With r2SCAN, we obtain for the polar Pca2₁ phase of ZrO2 with 18.8 cat.% Sc and compensating vacancies on 4.69% of O sites (zero stress, one Zr26Sc6O61 special quasirandom structure (SQS)) (remark: not checked against measurements; a more distorted form of the stress-free polar phase is lower) a mean optical dielectric constant of 4.88. With r2SCAN, we obtain for a freestanding 2.2-nm-thick (111)-oriented thin film of cubic Rh (Fm-3m) (thickness of 10 atomic planes) (remark: not checked against measurements; magnetic here, unlike the bulk, perhaps spuriously) a per-atom excess energy E_exc vs. bulk (0 K) of 0.174 eV atom⁻¹ and an excess energy normalized by the nominal surface area at 0 K of 2.22 J m⁻².